compound & symmetry & case & method & result \\
\hline
Ta2Co3Au2 & #166 & - & DFT (PBEsol) & ΔEf -0.13 eV/atom \\
K2CaMgAs2 & P-4m2 & Si substituting for As, 1 in 8 & r²SCAN+rVV10 & total spin magnetic moment of the cell 1 μB; highest spin magnetic moment among all atomic sites 0.450 μB \\
M-YTaO4 & - & Cr at the Y position, 1-in-4 replacement & r2SCAN meta-GGA & total spin magnetic moment of the cell 3 μB; highest spin magnetic moment among all atomic sites 2.859 μB \\
Ag2CrO2 & #164 & (10-10)-oriented surface, t_film = 7.6 Å & r2SCAN meta-GGA & surface energy σ 1.21 J/m² \\